## clean Rh(111), band of the antisymmetric Mo-F stretch of F bonded to Mo and Rh (the lower in wavenumber of 2 such; one mode per cell) at the reacting site after the step MoF6 → MoF5* + F*, supercell cross-section 1.0 nm²
DFT (PBEsol) results
remark: the product may have lower forms
mean bond distance of the stretching bonds: 2.020 angstrom

## OH-terminated α-cristobalite SiO₂(101) with 4.9 single Si-OH groups per nm², band of the Si-O stretch of O bonded to Hf and Si (mixed with the Hf-O stretch of O bonded to Hf and Si; one mode per cell) at the reacting site before the step O-HfCl3* + MeNH2 → O-HfCl2(NHMe)* + HCl (earlier: HfCl4 binds at O-H and loses Cl as HCl), supercell cross-section 1.6 nm²
rev-vdW-DF2 results
mean bond distance of the stretching bonds: 1.631 angstrom

## H-saturated Ge(100)-2×1 (two H per dimer, one on each Ge), band of the Ge-Si stretch of Si bonded to three C and Ge (one mode per cell) at the reacting site after the step Ge-H* + SiMe3(NMe2) → Ge-SiMe3* + HNMe2, supercell cross-section 1.3 nm²
r2SCAN+rVV10 results
remark: the product may have lower forms
mean bond distance of the stretching bonds: 2.398 angstrom
Cartesian interatomic force constant along the bond: 7.9 eV/Å²
participation of the named motion in the band: 67 %

## β-Si₃N₄(0001) with 6.0 NH₂/nm² and 6.0 NH/nm², band of the symmetric Si-N stretch of NH bonded to two Si (mixed with the rock of CH3 bonded to Si; symmetric Si-C stretch of CH3 bonded to Si; one mode per cell) at the reacting site after the step N-H* + SiMe3Cl → N-SiMe2Cl* + CH4, supercell cross-section 1.5 nm²
rev-vdW-DF2 results
remark: the product may have lower forms
mean bond distance of the stretching bonds: 1.725 angstrom

## otherwise unpassivated Si(001)-2×1 surface, band of the Si-Cl stretch of Cl bonded to Si (one mode per cell) at the reacting site before the step Cl* + H* → HCl(g) (at neighbouring atoms of two dimers in one row (Si-Cl and C-H)), supercell cross-section 2.4 nm²
rev-vdW-DF2 results
mean bond distance of the stretching bonds: 2.114 angstrom

## Ru(0001) surface with a (2×2) overlayer of O in hcp hollows at 0.25 ML coverage, band of the Mo-O stretch of O bonded to Mo (one mode per cell) at the reacting site after the step MoO2Cl2 → MoO2Cl* + Cl*, supercell cross-section 1.0 nm²
rev-vdW-DF2 results
remark: the product may have lower forms
mean bond distance of the stretching bonds: 1.702 angstrom

## amorphous InGaZnO₄ with 6.9 OH/nm², band of the symmetric C-H stretch of CH3 bonded to C (one mode per cell) at the reacting site before the step O-H* + O-ZnEt* → (O)2Zn* + C2H6 (earlier: ZnEt2 binds at O-H and loses Et as C2H6), supercell cross-section 1.2 nm²
DFT (PBEsol) results
remark: one small patch, and a learned potential made the glass
mean bond distance of the stretching bonds: 1.106 angstrom

## hydroxylated α-Al₂O₃(0001) slab bearing 15.3 bridging OH per square nanometer of surface, band of the Al-O stretch of OH bonded to two Al and Hf (one mode per cell) at the reacting site after the step O-H* + HfI4 → O-HfI3* + HI, supercell cross-section 1.4 nm²
r2SCAN+rVV10 results
remark: the product may have lower forms
mean bond distance of the stretching bonds: 1.861 angstrom
Cartesian interatomic force constant along the bond: 6.8 eV/Å²

## hydroxyl-terminated monoclinic HfO₂(-111) with 2.3 terminal and 2.3 bridged OH per nm², band of the antisymmetric Hf-O stretch of O bonded to three Hf and Si (mixed with the skeletal bend at Si bonded to three Cl and two O; one mode per cell) at the reacting site after the step O-H* + SiCl4 → O-SiCl3* + HCl, supercell cross-section 1.3 nm²
r2SCAN+rVV10 results
remark: the product may have lower forms
mean bond distance of the stretching bonds: 2.297 angstrom
Cartesian interatomic force constant along the bond: 0.0 eV/Å²